HSE12 predicts that Ir5Ni in P4/mmm has a DOS near E_F (about ±0.2 eV) of 0.588 states/eV per atom.
GW (G₀W₀@HSE06) predicts that CsZnBiF6 in P312 (-1.5% (10-10) biaxial strain, out-of-plane dimension fixed) has a computed energy gap of 7.86 eV.
HISS predicts that Ga2C in P63/mmc (remark: without LO-TO splitting) has a highest phonon wavenumber at q = 0 (without LO–TO splitting) of 605 cm^-1.
WC gives Ta2Nb4Mo3W3 in I4/mmm a computed energy gap of 0.00 eV.